Computed values

Within r2SCAN with semicore states, an O atom (bonded to 1 In, 2 Ga and 1 Zn at 1.86 to 2.56 Å) in amorphous InGaZnO$_{4}$ quenched at 3 K/ps (non-defective cell, melt-quench realization 3) (remark: such values missed their lab check; a learned potential made the glass) is found to have a ¹⁷O NMR quadrupolar coupling parameter C_Q of -3.22 MHz. An O atom (bonded to 4 In; 3.47 Å from the defect) at an O vacancy holding one H (charge +1; as H on metal; the missing O was bonded to 3 In and 1 Zn; nearest metals Zn at 1.9 Å, In at 2.2 Å, In at 2.4 Å, In at 2.6 Å and In at 3.5 Å) in In-Ga-Zn oxide (amorphous, 2:1:1 metal atomic ratio) was studied in DFT-r2SCAN (remark: such values missed their lab check; a learned potential made the glass; the sign means little, as η is near 1), where its ¹⁷O NMR quadrupolar coupling parameter C_Q equals 1.80 MHz and its asymmetry parameter of the nuclear quadrupole interaction equals 0.95. Within HSE06 on r2SCAN geometries, an O atom (bonded to 1 In and 3 Zn at 1.90 to 2.13 Å) in amorphous In-Zn oxide (In:Zn = 1:3) (defect-free, quenched sample 2) (remark: such values missed their lab check; a learned potential made the glass) is found to have a ¹⁷O NMR quadrupolar coupling parameter C_Q of 1.76 MHz. An O atom (bonded to 1 Ga and 3 Zn at 1.85 to 2.11 Å) in amorphous In-Ga-Zn oxide (In:Ga:Zn = 3:1:2) (defect-free, quenched sample 6) was studied in LAK on r2SCAN geometries (remark: such values missed their lab check; a learned potential made the glass), where its ¹⁷O NMR quadrupolar coupling parameter C_Q equals -3.24 MHz. An O atom (bonded to 3 In; 3.89 Å from the defect) at an O vacancy holding two H (charge +2; as one H on metal and a hydroxyl; the missing O was bonded to 4 In; nearest metals In at 2.1 Å, In at 2.5 Å, In at 2.8 Å, In at 2.9 Å and In at 3.5 Å) in amorphous In$_{2}$O$_{3}$ was studied in HSE06 on r2SCAN geometries (remark: such values missed their lab check; a learned potential made the glass), where its ¹⁷O NMR quadrupolar coupling parameter C_Q equals 4.35 MHz. Within r2SCAN with semicore states, an O atom (bonded to 3 Ga at 1.84 to 1.96 Å) in amorphous Ga$_{2}$O$_{3}$ (non-defective cell, melt-quench realization 4) (remark: such values missed their lab check; a learned potential made the glass) is found to have a ¹⁷O NMR quadrupolar coupling parameter C_Q of 5.78 MHz. An O atom (bonded to 1 In, 1 Ga and 1 Zn; 1.61 Å from the defect) at interstitial H (charge -1; as a hydroxyl; nearest metals Ga at 2.5 Å, In at 2.5 Å, In at 2.6 Å, In at 2.7 Å and Zn at 2.8 Å) in In-Ga-Zn oxide (amorphous, 1:1:4 metal atomic ratio) was studied in DFT-r2SCAN (remark: such values missed their lab check; a learned potential made the glass; it may ionize in a larger cell; metals trap two of the electrons, and in HSE06 such forms are almost never as stable as charge +1; includes a lasting rearrangement of the glass), where its ¹⁷O NMR quadrupolar coupling parameter C_Q equals 2.61 MHz and its asymmetry parameter of the nuclear quadrupole interaction equals 0.68. An O atom (bonded to 4 In; 2.27 Å from the defect) at an O vacancy holding two H (charge +2; as one H on metal and a hydroxyl; the missing O was bonded to 4 In and 1 Zn; nearest metals Zn at 2.0 Å, In at 2.3 Å, In at 2.6 Å, In at 2.7 Å and In at 2.8 Å) in indium zinc oxide (amorphous, 5 In per 1 Zn) was studied in LAK on r2SCAN geometries (remark: such values missed their lab check; a learned potential made the glass), where its ¹⁷O NMR quadrupolar coupling parameter C_Q equals -1.76 MHz.